Compound; Space group; Case; Method; Remark; Electron affinity (EA) [eV]
monoclinic Be2SSe4Zn3(010) surface; Cm; 7.6 Å film; WC; -; 3.32
orthorhombic AlAsGaN(110) surface; P222_1; 10.7 Å film; TM; -; 4.68
Ba2SeTe; Pmmn; (100) surface, 11.9 Å film; BLYP; -; 2.21
MgCdZnTe3; Imm2; (010) surface, 6.7 Å film; DFT-LDA; -; 3.68
Rb2NaZrOF5; I4mm; (100) surface, 9.2 Å film; r²SCAN; -; 1.48
silicon diarsenide; -; neutral As vacancy (VAs) (site 3 of 4) in a sheet, 48-atom cell; DFT-LDA; -; 5.18
monoclinic Ba2HPPd(010) surface; P2_1/m; 6.6 Å film; GGA-PBEsol; -; 1.87
hexagonal CCaFO3Rb(11-20) surface; P-6m2; 7.7 Å film; r²SCAN; -; 1.28
monoclinic AsIrTe(010) surface; P2_1/c; 12.3 Å film; GGA-PBEsol; -; 4.77
La5PAs4; Immm; (010) surface, 12.2 Å film; HSE; doubtful: this k-mesh is coarse for a metal; 3.76
Cd3ZnS3Se; Cm; (010) surface, 10.2 Å film; r²SCAN; -; 4.02
tetragonal NaAlSe2 (sodium aluminum selenide); I-42d; (110) facet, 11.7 Å film; PBEsol+D3; -; 2.78
SrLaAgSe3; P21/m; (100) surface, 15.3 Å film; GGA-PBEsol; -; 3.99
Mg2C; Fm-3m; (111) surface, 18.8 Å film; GGA-PBEsol; -; 2.16
LiTlSe2; I-42d; (110) surface, 4.2 Å film; sX-LDA; -; 4.36
CsSrSbBr6; P312; (11-20) surface, 15.2 Å film; GGA-PBEsol; doubtful: the cells may differ in a second way, such as a distortion that only some of them made, so their differences needn't come from the stated change; 3.66